DFT results

Compound, Space group, System, Functional, Remark, Result
SiAs2CSe5, P3m1, lattice parameters set to GeAs2CSe5 values, LDA, doubtful, N(E) within ~0.2 eV of E_F 0.273 states/eV per atom
NiCu2Hg, P4/mmm, -, LDA, -, N(E) within ~0.2 eV of E_F 0.289 states/eV per atom; mean carrier speed at the Fermi energy 5.859 10⁵ m/s; arithmetic mean of the Voigt and Reuss shear moduli 63.81 GPa; Young's modulus (Voigt–Reuss–Hill average) 171.0 GPa; elastic stiffness constant C11 230.7 GPa; elastic stiffness constant C12 160.9 GPa